Compound & Symmetry & System & Functional & Remark & Result \\
\hline
Cs2Ga2Br3F3 & R3m & - & DFT (LDA) & doubtful & conduction-band effective mass 0.59 m₀ \\
Nb$_2$SnO$_6$ & P-3m1, #164 & - & DFT-PBEsol & - & m$_h$* (harmonic average over directions) 1.589 m₀ \\
In2Cu & Fm-3m & +0.8% uniaxial strain along [001] & DFT-PBEsol & - & lowest Γ-point phonon frequency excluding acoustic modes (imaginary reported as negative) 120.0 1/cm \\
TiSn$_3$S$_4$Se$_4$ & C2/m, #12 & - & DFT (LDA) & - & volume per atom 23.2 Å^3/atom \\
BiSb$_3$S$_3$Te$_3$ & R3m, #160 & uniaxial strain ε = -3% along [100] & PET-OMat-S+D3(BJ) (machine-learned potential) & - & E$_{strain}$ 3.305 meV per atom; uniaxial stress (tension positive) -1.216 GPa \\
pyrochlore Cd$_2$Sb$_2$O$_7$ & - & - & DFT-PBEsol & doubtful & m$_h$* (harmonic average over directions) 2.942 m₀ \\
Ge$_2$ZrTiO$_6$ & P4/mmm, #123 & - & DFT-PBEsol & - & D$_{calc}$ 5.019 g/cm3; ⟨d$_{NN}$⟩ 2.095 Å; lattice parameter a 3.993 Å; lattice constant c 7.893 Å; mean distance between the germanium site and the 12 closest atoms 2.815 Å \\
PdInSn & P3m1 & - & PET-OMat-S (machine-learned potential) & - & bulk modulus B$_0$ 64 GPa \\
Ga$_2$NP & Cm, #8 & uniaxial strain ε = +1% along [001] & PBE0 & - & calculated electronic band gap 1.24 eV \\
C40 TaSi2 & P6422 & - & PW91 & doubtful: it includes the strain energy of another functional's geometry & ΔE (vs. P6222 phase) -0.04 meV per atom \\
ordered TiGa$_{0.5}$Al$_{0.5}$ & P4/mmm, #123 & - & DFT-r2SCAN & - & volume per atom 15.8 Å^3/atom \\
ordered Hf$_{0.5}$Zr$_{0.5}$O$_2$ & P-4m2, #115 & shear strain of +3.38% between the [110] and [001] directions & AM05 & - & E$_{strain}$ 0.961 meV per atom; τ$_{shear}$ 0.803 GPa \\